* LaIrAl2 in R3m: rev-vdW-DF2 N(E) within ~0.4 eV of E_F 0.686 states/eV per atom